Q: What does r2SCAN+rVV10 give for HfRuTaO7 in P2/c?
A: The formation enthalpy is -2.6 eV per atom.

Q: What does r²SCAN give for BaY2TiO6 in R3?
A: The mean atomic volume is 14 Å³ per atom.